DFT results

Q: What does DFT (r2SCAN) give for ZrNiIrIn (F-43m, No. 216)?
A: The abs(m_spin) on Ni (SOC) is 0.67 Bohr magnetons.

Task: estimate the DFT (r2SCAN) result for ScHf4TaGe4 (P4/m, No. 83).
Answer: DOS at EF 0.58 per eV per atom

Q: What does DFT (r2SCAN) give for Mg2SnSiN4 (I-42m, No. 121)?
A: The average electron effective mass is 0.26 m_0.

Task: estimate the r²SCAN+U result for olivine MnPO4.
Answer: average electron effective mass 2.30 m_0

Task: estimate the DFT (r2SCAN) result for Sc2MgTiC (P4/mmm, No. 123).
Answer: atomic volume 18 A^3/atom

Task: estimate the r²SCAN+rVV10 result for C7H7CuINO (P212121, No. 19).
Answer: atomic volume 12 A^3/atom

Task: estimate the r²SCAN+rVV10 result for Rb2AlBr5 (I4mm, No. 107).
Answer: absolute value of eQV_zz/h at the aluminum nucleus 2.44 MHz and maximum aluminum nuclear quadrupole resonance (NQR) frequency 0.731 MHz

Q: What does r²SCAN+rVV10 give for CsPbI2Cl (P4/mmm, No. 123)?
A: The Vzz at the I nucleus is 29.2 ×10²¹ V/m², the EFG asymmetry parameter η at the I site is 0.12, the absolute value of eQV_zz/h at the iodine nucleus is 485 MHz, the maximum iodine nuclear quadrupole resonance (NQR) frequency is 145 MHz, the Vzz at the Cl nucleus is 9.58 ×10²¹ V/m² and the EFG asymmetry parameter η at the Cl site is 0.00.

Task: estimate the DFT (r2SCAN) result for Pt12ZnSn3 (P4/mmm, No. 123).
Answer: average Bader charge of Pt -0.38 e, average Bader charge of Zn 0.79 e and average Bader charge of Sn 1.25 e

Q: What does DFT (r2SCAN) give for YFeC2 (Cc, No. 9)?
A: The C46 is 4.5 GPa.

Q: What does DFT (r2SCAN) give for Sr2Ga3Ge4 (Cmce, No. 64)?
A: The reflectance at 450 nm is 61 %, the reflectance at 550 nm is 64 %, the reflectance at 633 nm is 67 % and the reflectance at 650 nm is 67 %.

Task: estimate the DFT (r2SCAN) result for NiRh2Zn (Cm, No. 8).
Answer: net magnetization 0.0 μ_B/atom